crystal	case	functional	remark	result
bare Cu(111)	reaction AlHMe2 → AlMe2* + H* (AlHMe2 = hydridodimethylaluminium) at a full inhibitor layer of aniline (bound by aniline → C6H6N* + ½ H2; 5.4 per nm²), 1.48 nm² cell	rev-vdW-DF2//r2SCAN+rVV10	not checked against measurements; a lower path may exist; an inhibitor lifts off the surface, over an unknown barrier; includes a rearrangement of the surface; the inhibitors move aside, over an unknown barrier; the top may be a constrained point on the way into the layer	E$_{TS}$ − E(separated reactants) 0.22 eV
amorphous HfO2 with 6.7 OH per nm²	reaction [C7H7N]H* + Hf(NMe2)4 → [C7H7N]Hf(NMe2)3* + HNMe2 (Hf(NMe2)4 = tetrakis(dimethylamido)hafnium) at a full inhibitor layer of p-toluidine (bound by toluidine + OH* → C7H8N* + H2O; 4.2 per nm²), 1.19 nm² cell	rev-vdW-DF2//r2SCAN+rVV10	not checked against measurements; from a constrained structure, not a true saddle; one patch of a glass that a learned potential made	E$_{TS}$ − E(separated reactants) 4.14 eV; reaction barrier from the adsorbed state 4.73 eV
molybdenum (110) surface with an ordered (2×1) oxygen adlayer in three-fold hollows at half-monolayer coverage	reaction [C4H9S]* + Ru(tmm)(CO)3 → [C4H9S]Ru(tmm)(CO)2* + CO (Ru(tmm)(CO)3 = tricarbonyl(trimethylenemethane)ruthenium) at a full inhibitor layer of butanethiol (bound by BuSH → C4H9S* + ½ H2; 5.0 per nm²), less one molecule per cell,, 1.82 nm² cell	rev-vdW-DF2//r2SCAN+rVV10	not checked against measurements; a higher saddle may lie on the way; an unconfirmed saddle; the reference layer relaxed to a lower form	E$_{TS}$ − E(separated reactants) 1.94 eV; reaction barrier from the adsorbed state 2.33 eV
amorphous SiO$_2$ with 4.1 OH/nm²	reaction Mo(MeCp)(CO)2(NO) → Mo(MeCp)(CO)(NO)* + CO (Mo(MeCp)(CO)2(NO) = dicarbonyl(methylcyclopentadienyl)(nitrosyl)molybdenum) at a full inhibitor layer of acetic acid (bound by AcOH + OH* → C2H3O2* + H2O; 3.4 per nm²), 1.45 nm² cell	rev-vdW-DF2//r2SCAN+rVV10	not checked against measurements; an unconfirmed saddle; one patch of a glass that a learned potential made; the slab has a lower form	E$_{TS}$ − E(separated reactants) 1.43 eV; reaction barrier from the adsorbed state 2.05 eV; E$_{TS}$(inhibited) − E$_{TS}$(uninhibited), each at its best site 0.52 eV
amorphous WO$_3$ with 4.1 OH/nm² (model of the native oxide on W)	reaction O-H* + Hf(NMe2)4 → O-Hf(NMe2)3* + HNMe2 (Hf(NMe2)4 = tetrakis(dimethylamido)hafnium) at a full inhibitor layer of butylphosphonic acid (bound by BuPO3H2 + OH* → PC4H10O3* + H2O; 1.4 per nm²), 1.46 nm² cell	HSE06-D3(BJ)//r2SCAN+rVV10	not checked against measurements; a higher saddle may lie on the way; an unconfirmed saddle; its electronic state is in doubt; may be too low, as electrons probably enter the slab's coarsely sampled conduction band; one patch of a glass that a learned potential made	E$_{TS}$ − E(separated reactants) -0.35 eV; E$_{TS}$(inhibited) − E$_{TS}$(uninhibited), each at its best site 0.90 eV
bare TiN(100)	reaction Mo(CO)6 → Mo(CO)5* + CO* at a full inhibitor layer of 1,3-dimethylimidazol-2-ylidene (bound by IMe → C5H7N2* + ½ H2; 3.4 per nm²), 1.78 nm² cell	r2SCAN+rVV10	not checked against measurements; an unconfirmed saddle; its electronic state is in doubt	E$_{TS}$ − E(separated reactants) -0.34 eV; E$_{TS}$(inhibited) − E$_{TS}$(uninhibited), each at its best site 0.74 eV
(2×1)-reconstructed Si(100) with each dimer capped by one NH$_2$ and one H (NH$_2$ groups all on the same side of the row)	reaction N-H* + MoCl5 → N-MoCl4* + HCl at a full inhibitor layer of butanethiol (bound by BuSH + NH2* → C4H9S* + NH3; 3.4 per nm²), less one molecule per cell,, 1.18 nm² cell	HSE06-D3(BJ)//r2SCAN+rVV10	not checked against measurements; from a constrained structure, not a true saddle; the products lie above the transition state	E$_{TS}$ − E(separated reactants) -0.66 eV; E$_{TS}$(inhibited) − E$_{TS}$(uninhibited), each at its best site 0.66 eV
(0001) surface of wurtzite CoO bearing 5.7 bridging OH groups per square nanometre, representing cobalt native oxide	reaction MoO2Cl2 → MoO2Cl* + Cl* at a full inhibitor layer of butanethiol (bound by BuSH + OH* → C4H9S* + H2O; 5.7 per nm²), less one molecule per cell,, 1.40 nm² cell	rev-vdW-DF2//r2SCAN+rVV10	not checked against measurements; from a constrained structure, not a true saddle; the top may be a constrained point on the way into the layer; this method nearly closes the oxide's gap	E$_{TS}$ − E(separated reactants) -0.09 eV; E$_{TS}$(inhibited) − E$_{TS}$(uninhibited), each at its best site 1.98 eV
Si0.5Ge0.5(100), with OH on each dimer's Si and H on its Ge, on alternate sides of the row	reaction Ru(tmm)(CO)3 → Ru(tmm)(CO)2* + CO (Ru(tmm)(CO)3 = tricarbonyl(trimethylenemethane)ruthenium) at a full inhibitor layer of (dimethylamino)trimethylsilane (bound by SiMe3(NMe2) + H* → SiC3H9* + C2H7N; 3.3 per nm²), less one molecule per cell,, 1.22 nm² cell	HSE06-D3(BJ)//r2SCAN+rVV10	not checked against measurements; a spectator ligand has slipped on or left its metal; from a constrained structure, not a true saddle; one random arrangement of the alloy; the constraint may raise the top; the true top may be higher	E$_{TS}$ − E(separated reactants) 1.47 eV; reaction barrier from the adsorbed state 2.06 eV; E$_{TS}$(inhibited) − E$_{TS}$(uninhibited), each at its best site 0.43 eV
bare (110) face of tungsten	reaction Si2Cl6 → Si(SiCl3)Cl2* + Cl* at a full inhibitor layer of butanethiol (bound by BuSH → C4H9S* + ½ H2; 6.1 per nm²), 1.48 nm² cell	r2SCAN+rVV10	not checked against measurements; from a constrained structure, not a true saddle; the inhibitors move aside, over an unknown barrier	E$_{TS}$ − E(separated reactants) 2.61 eV; reaction barrier from the adsorbed state 2.94 eV; E$_{TS}$(inhibited) − E$_{TS}$(uninhibited), each at its best site 3.36 eV
bare Ru(0001)	reaction Ru(acac)2(CO)2 → Ru(acac)2(CO)* + CO* (Ru(acac)2(CO)2 = bis(acetylacetonato)dicarbonylruthenium) at a full inhibitor layer of bis(dimethylamino)dimethylsilane (bound by SiMe2(NMe2)2 → SiC6H17N2* + ½ H2; 1.9 per nm²), less one molecule per cell,, 1.57 nm² cell	optB88-vdW//r2SCAN+rVV10	not checked against measurements	E$_{TS}$ − E(separated reactants) -2.21 eV; reaction barrier from the adsorbed state 0.10 eV; E$_{TS}$(inhibited) − E$_{TS}$(uninhibited), each at its best site 0.66 eV; energy of the adsorbed products relative to the separated reactants -2.70 eV
OH/NH-covered β-Si$_3$N$_4$(0001), with 6.0 OH nm⁻² and 6.0 NH nm⁻²	reaction O-[C4H12NSi]* + MoCl5 → O-MoCl4* + [C4H12NSi]Cl at a full inhibitor layer of bis(dimethylamino)dimethylsilane (bound by SiMe2(NMe2)2 + H* → SiC4H12N* + C2H7N; 2.0 per nm²), less one molecule per cell,, 1.50 nm² cell	HSE06-D3(BJ)//r2SCAN+rVV10	not checked against measurements; its electronic state is in doubt; the slab has a lower form	E$_{TS}$ − E(separated reactants) 3.24 eV
bare (0001) face of cobalt	reaction HfCl4 → HfCl3* + Cl* at a full inhibitor layer of butylphosphonic acid (bound by BuPO3H2 → PC4H10O3* + ½ H2; 5.4 per nm²), less one molecule per cell,, 1.47 nm² cell	r2SCAN+rVV10	not checked against measurements; from a constrained structure, not a true saddle; the inhibitors move aside, over an unknown barrier; the top may be a constrained point on the way into the layer	E$_{TS}$ − E(separated reactants) -0.50 eV; E$_{TS}$(inhibited) − E$_{TS}$(uninhibited), each at its best site 1.57 eV
pristine C54-TiSi$_2$(001)	reaction Ru(EtCp)(dmpd) → C14H19Ru* + H* (by C-H scission; Ru(EtCp)(dmpd) = (2,4-dimethylpentadienyl)(ethylcyclopentadienyl)ruthenium), 1.57 nm² cell	r2SCAN+rVV10	this method missed its lab check on barriers; a higher saddle may lie on the way; the slab has a lower form	E$_{TS}$ − E(separated reactants) -1.98 eV
(0001) facet of wurtzite-type ZnO bearing 5.6 bridging hydroxyl (OH) groups per square nanometer	reaction O-[C3H9Si]* + Ru(EtCp)2 → O-Ru(EtCp)* + [C3H9Si]EtCp (Ru(EtCp)2 = bis(ethylcyclopentadienyl)ruthenium) at a full inhibitor layer of (dimethylamino)trimethylsilane (bound by SiMe3(NMe2) + H* → SiC3H9* + C2H7N; 2.8 per nm²), 1.44 nm² cell	rev-vdW-DF2//r2SCAN+rVV10	not checked against measurements; from a constrained structure, not a true saddle; the polar slab has an unscreened field	E$_{TS}$ − E(separated reactants) 5.55 eV; reaction barrier from the adsorbed state 6.00 eV
amorphous Al$_2$O$_3$ with 7.2 OH/nm²	reaction GaCl3 → GaCl2* + Cl* at a full inhibitor layer of aniline (bound by aniline + OH* → C6H6N* + H2O; 4.5 per nm²), 1.11 nm² cell	optB88-vdW//r2SCAN+rVV10	not checked against measurements; one patch of a glass that a learned potential made; the slab has a lower form	E$_{TS}$ − E(separated reactants) 0.44 eV; reaction barrier from the adsorbed state 1.07 eV; E$_{TS}$(inhibited) − E$_{TS}$(uninhibited), each at its best site 2.08 eV